Simulation summary

1. SnZnSSe (space group P3m1), +3% biaxial strain in the (0001) plane: r2SCAN+rVV10 relative change in the (0001) interplanar spacing -2.401 %
2. trigonal Al2Ga4As3Sb3 (space group P3m1, #156), +1.5% biaxial strain in the (0001) plane: DFT (r2SCAN) relative change in the (0001) interplanar spacing -0.646 %
3. YLuN2 (space group P-3m1), -1.2% biaxial strain in the (0001) plane: hybrid DFT (HSE06) relative change in the (0001) interplanar spacing 0.529 %
4. Mg2CdZnO4 (space group P3m1), +1.2% biaxial strain in the (0001) plane: DFT (r2SCAN) relative change in the (0001) interplanar spacing -1.349 %
5. Zr3Se2Te4 (space group P-3m1), -1.5% biaxial strain in the (0001) plane: r2SCAN+D3(BJ) relative change in the (0001) interplanar spacing 0.757 %
6. KNa2YCl6 (space group R3), +1.5% biaxial strain in the (0001) plane: hybrid DFT (HSE06) relative change in the (0001) interplanar spacing -1.366 %
7. Zr5Ge3 (space group P63/mcm), -1% biaxial strain in the (0001) plane: DFT (r2SCAN) relative change in the (0001) interplanar spacing 0.479 %
8. hexagonal Ni5Pu (space group P6/mmm, #191), +1% biaxial strain in the (0001) plane: DFT (PBEsol) relative change in the (0001) interplanar spacing -0.656 %